DFT results

According to r²SCAN+rVV10, Zn substituting for Ni (next to 6 Co and 6 Ni) in Co3Ni3Cu4 [P3m1] (16.7% Zn) has a DOS near EF (about ±0.4 eV) of 0.676 states/eV per atom, a spin polarization ratio near the Fermi energy of -52.43 %, a total spin magnetic moment of the cell of 13.27 Bohr magnetons and a largest single-site spin moment (m_max) of 1.980 Bohr magnetons.
According to r²SCAN+SOC, Pb substituting for Zr in Zr2GaN [P63/mmc] (1 in 16) has a substitution energy E_sub of 3.73 eV.
At the HSE03 level, the (110) surface of TiRhCu [I4mm] (4.4 Å film) shows a calculated band gap of 0.00 eV.
According to mBEEF, KLiBr2 [Cmcm] has a conduction-band effective mass of 0.42 m0.
At the r²SCAN level, Ag2SnSSe2 [Cmc21] (remark: doubtful: the gap is so narrow that the bands may be inverted) shows a reciprocal of the direction-averaged inverse hole effective mass of 1.205 m0.
According to PET-OMAD-S+D3(BJ) (machine-learned potential), a neutral Ga antisite on the Zn site (GaZn) in ZnGa2S2Te2 [P1] (35-atom supercell, referenced to the pure elements) has a defect formation energy of 0.56 eV.
According to r²SCAN+SOC, As substituting for Te (next to 3 Hf) in a sheet of Hf3TiTe8 (1 in 24) (remark: doubtful: it includes the strain energy of another functional's geometry) has a substitution energy E_sub of 0.70 eV.
At the HSE06 level, MgCu2P2O8 [P1] (remark: doubtful) shows a calculated max. energy gap near EF of 3.667 eV.
At the PBEsol+DMFT level, a neutral vacant Bi site (VBi) (7-fold site) in graţianite (MnBi2S4) (28-atom supercell) (remark: not the ground state) shows a maximum long-time d-shell magnetic moment in the paramagnetic phase of 4.750 Bohr magnetons and a highest instantaneous on-site magnetic moment of the d electrons of 4.776 Bohr magnetons.
According to r²SCAN, an Ir substitutional on Ti (IrTi) in half-Heusler TiPtGe (1 out of 8) has an a of 5.956 Å, an average distance from the dopant site to its 4 nearest neighbors of 2.595 Å and a relative change in volume per atom of 0.343 %.
At the r²SCAN level, a neutral Nb self-interstitial (Nb_i) in NbMo2ReS8 [Imm2] (24-atom supercell, referenced to the pure elements) (remark: doubtful: it includes the strain energy of another functional's geometry) shows a defect formation energy of 0.38 eV.
According to GGA-PBEsol, PdNi3(10-10) surface [R-3m] (5.2-Å-thick slab) has a mean distance to the closest neighbouring atom of 2.409 Å, an extent of the slab's atomic coordinates along the surface normal of 4.641 Å and a minimum distance between any two atoms of 2.346 Å.
According to PET-OMAD-S (machine-learned potential), MgZr2As2 [P4/mbm] has a G_VRH of 68.53 GPa, an isotropic Young's modulus in the Voigt–Reuss–Hill (VRH) scheme of 168.5 GPa, a C11 of 160.7 GPa, a C12 of 69.22 GPa, a C13 of 67.89 GPa and a C33 of 210.3 GPa.
At the r²SCAN level, ZrPd3Ge2 [Pmc21] shows a DOS near EF (about ±0.4 eV) of 0.530 states/eV per atom.
At the AK13 level, Sn substituting for As in H2CuFe2As2O10 [P-1] (1 in 4) (remark: not the ground state) shows a total spin magnetic moment of the cell of 21 Bohr magnetons and a largest single-site spin moment (m_max) of 4.158 Bohr magnetons.
At the MS-B86bl level, CaAuAl(100) surface [P4/nmm] (15.0-Å-thick slab) (remark: doubtful: it includes the strain energy of another functional's geometry) shows a specific surface energy of 0.95 J m⁻².
At the GGA-PBEsol level, a Pb substitutional on Sn (PbSn) in CuSn2 [Fm-3m] (1 out of 16) shows an a of 6.414 Å, an average distance from the dopant site to its 4 nearest neighbors of 2.841 Å and a relative change in volume per atom of 0.832 %.
At the r²SCAN+D3(BJ)-ATM level, a Hf substitutional on Ti (HfTi) in 1T-titanium disulphide (1 out of 9) shows a substitution energy E_sub of -0.71 eV.
At the MS0 level, LaLu3Ni4Sn2 [Amm2] (remark: doubtful: it includes the strain energy of another functional's geometry) shows a heat of formation of -0.56 eV/atom.
According to r²SCAN, a Tl substitutional on Ga (TlGa) in Mg6ZnGa [I4/mmm] (1 out of 5) (remark: doubtful) has a DOS near EF (about ±0.4 eV) of 0.350 states/eV per atom.
At the r²SCAN level, Cu substituting for Co in Heusler NbCo2Al [Fm-3m] (25% Cu) shows an a of 5.969 Å, an average distance from the dopant site to its 8 nearest neighbors of 2.593 Å and a relative change in volume per atom of 1.715 %.
At the BEEF-vdW level, a (101)-cut slab of Pt4Ag (thickness ≈ 10 Å, indexed as {531} in the underlying cubic cell, Rh substituted for the outermost Pt) (remark: doubtful) shows a total magnetic moment per atom of 0.21 μB per atom.
According to PBEsol+D4, rock-salt neptunium monosulfide(001) surface (10.8-Å-thick slab) has a total magnetic moment per atom of 1.99 μB per atom.
According to r²SCAN, Mn3Fe4 [R3m] (remark: not the ground state; doubtful) has a heat of formation of 0.18 eV/atom.